formula & symmetry & system & method & remark & result \\
\hline
LaMnTiGe2 & I-4m2 & (100) surface, 8.1 Å film & BEEF-vdW & doubtful & density of states within about 0.2 eV of the Fermi level 0.794 states/eV per atom; spin polarisation near the Fermi level -1.20 %; largest spin moment on one atom 3.052 μB \\
Mg4Ag3Sn & R-3m & neutral Ag-on-Mg antisite (next to 7 Ag, 6 Mg and 1 Sn), 32-atom simulation cell & GGA-PBEsol & - & density of states within about 0.4 eV of the Fermi level 0.281 states/eV per atom \\
La2Rh & - & (11-20) thin film, about 8 Å thick, with yttrium in place of the outermost lanthanum & GGA-PBEsol & - & work function 3.3 eV \\
TaW2(001) & C2/m & 6.1 Å thick film & N12 & - & work function 3.6 eV \\